Computed values

[r²SCAN+rVV10] low-cristobalite SiO2(101) (single-silanol coverage: 4.9 nm⁻²), loss peak (mostly the antisymmetric C-H stretch of CH3 bonded to C) in the infrared difference spectrum (after less before, reacting groups only, field normal to the surface, 20 cm-1 line width) of the step O-Ru(EtCp)* + N2H4 → O-Ru(NHNH2)* + EtCpH (earlier: Ru(EtCp)(dmpd) binds at O-H and loses dmpd as Hdmpd; dmpd = 2,4-dimethylpentadienyl), lateral cell size 1.6 nm² (remark: not checked against measurements; the product may have lower forms): IR intensity loss per cell (equivalent single line of the same peak height) = 16 km/mol
[ωB97M-V//r²SCAN+rVV10] MeOH adsorbed on bare amorphous HfO2, adsorbed as the whole molecule, 0.84 per square nanometre (remark: not checked against measurements; one small patch, and a learned potential made the glass; at best metastable, as a reacted form is lower in r2SCAN+rVV10): adsorption energy E_ads (negative = exothermic) = -1.85 eV